Simulation summary

Task: estimate the PBEsol result for Au₂SnBi (space group Pmmn, orthorhombic).
Answer: formation energy -0.14 eV per atom

Task: estimate the revPBE0 result for SrLi₂Se₂ (space group I4₁/amd, tetragonal).
Answer: computed band gap 4.08 eV